DFT results

## Ca3N2 [R-3c]
r2SCAN results
crystallographic density D$_x$: 2.72 g/cc
E$_{compound}$ − E$_{competing}$ phases: 17 meV atom⁻¹
cohesive energy per atom: 4.10 eV per atom
experimental value: Ca3N2 (γ): density 2.63 g/cm³ (X-ray)

## Y$_2$HgO$_4$ (yttrium mercury oxide) [C2/m]
r2SCAN results
calculated band gap: 2.76 eV

## AcTiO$_3$ (actinium titanium oxide) [Pm-3m], (100) surface plane
r2SCAN+rVV10 results
surface energy σ: 1.43 J m⁻²

## TlLaMo$_2$O$_8$ (thallium lanthanum molybdenum oxide) [I-4]
HSE06 results
calculated lowest direct bandgap: 3.52 eV
calculated electronic band gap E$_g$ with SOC included: 3.32 eV
crystallographic density D$_x$: 5.91 g/cc
E$_{compound}$ − E$_{competing}$ phases: 38 meV atom⁻¹

## MgNiSi$_2$ (magnesium nickel silicide) [P2$_1$/m], (11-2) surface plane, NM calculation
r2SCAN results
work function φ: 4.31 eV

## Zn$_2$InPN$_4$ [Pc]
r2SCAN results
V/N: 11.6 Å3/atom

## Tl2Te3 [Cc], neutral Tl vacancy
r2SCAN+rVV10 results
total magnetic moment difference (cell with one vacancy minus perfect cell): 0.00 μB

## La$_2$Pd$_5$Cu$_5$ intermetallic [Pmmm]
r2SCAN results
net magnetization: 0.00 μB per atom

## WCr2 [I4/mmm], (116) surface
r2SCAN results
surface energy σ: 3.28 J m⁻²

## Au$_2$SnSe$_3$ (gold tin selenide) [Cc]
r2SCAN+rVV10 results
G: 10 GPa
Young's modulus (Y): 27 GPa

## A15 V$_3$Ge(211) surface
r2SCAN results
work function φ: 3.99 eV

## Pd13Al2 [P-1], (113) surface
PBEsol results
work function φ: 5.19 eV